Computed values

| Formula | Space group | System | Theory | Result |
|---|---|---|---|---|
| L12 Ni₃Mn | - | In replacing Mn, 1/8 substitution | DFT-r2SCAN | substitution energy 0.86 eV |
| VNiCo₄S₈ | R3m, rhombohedral | - | DFT (LDA) | density of states within about 0.4 eV of the Fermi level 0.532 states/eV per atom; largest spin moment on one atom 0.000 μB |